First-principles data

Within DFT (PBEsol), Ta2Nb2GeSi in P4mm (remark: doubtful: the cell is unstable against strain in DFT) is found to have a stiffness matrix element C11 of 215.6 GPa, a stiffness matrix element C12 of 249.7 GPa, a stiffness matrix element C13 of 116.3 GPa, a stiffness matrix element C33 of 406.0 GPa and a stiffness matrix element C44 of 71.89 GPa.